Calculations on CsRbPb2I6 (Pmn2_1) with r2SCAN meta-GGA yield an enthalpy of formation of -1.34 eV atom⁻¹.
With RPA@r²SCAN, we obtain for CaSnSe2 (P4/mmm) an enthalpy of formation of -1.35 eV atom⁻¹.
With SevenNet-0 (machine-learned potential), we obtain for antiperovskite K3OI an enthalpy of formation of -1.32 eV atom⁻¹.
Calculations on Tl2ICl (Amm2) with optB88-vdW (remark: doubtful: it includes the strain energy of another functional's geometry) yield an enthalpy of formation of -1.01 eV atom⁻¹.
With rVV10, we obtain for In3B2As5 (Imm2) (remark: doubtful: it includes the strain energy of another functional's geometry) an enthalpy of formation of 0.12 eV atom⁻¹.
With DFT (PBEsol), we obtain for MgBeSnPbP2As2 (P1) an enthalpy of formation of -0.13 eV atom⁻¹.
With r²SCAN+D3(BJ), we obtain for In4Se3S (Pm) an enthalpy of formation of -0.68 eV atom⁻¹.
With rVV10, we obtain for C3BrN (P21/m) (remark: doubtful: it relaxed to a cell whose proportions differ from the given one's by over 8%) an enthalpy of formation of 0.57 eV atom⁻¹.
Calculations on Ca2Mg3Pd (R-3m) with r²SCAN+SOC (remark: doubtful: it includes the strain energy of another functional's geometry) yield an enthalpy of formation of -0.29 eV atom⁻¹.
With r2SCAN meta-GGA, we obtain for EuPd2Pt2Ag (Imm2) an enthalpy of formation of -0.55 eV atom⁻¹.
Calculations on Hg2AsI2 (P-1) with rev-vdW-DF2 (remark: doubtful: it includes the strain energy of another functional's geometry) yield an enthalpy of formation of -0.33 eV atom⁻¹.
With PBEsol+D3(BJ), we obtain for Sn3S4Se2 (C2/m) (remark: doubtful: it includes the strain energy of another functional's geometry) an enthalpy of formation of -0.49 eV atom⁻¹.
With DFT (PBEsol), we obtain for Sn4PbGeSi2 (Cm) an enthalpy of formation of 0.17 eV atom⁻¹.
Calculations on ScMn5 (F-43m) with r²SCAN-L (remark: not the ground state; doubtful) yield an enthalpy of formation of 0.23 eV atom⁻¹.
With MACE-MPA-0+D3(BJ) (machine-learned potential), we obtain for K3ScBr6 (C2/m) an enthalpy of formation of -2.03 eV atom⁻¹.
Calculations on TiTaWMo (Cmm2) with HSE06 hybrid DFT yield an enthalpy of formation of -0.02 eV atom⁻¹.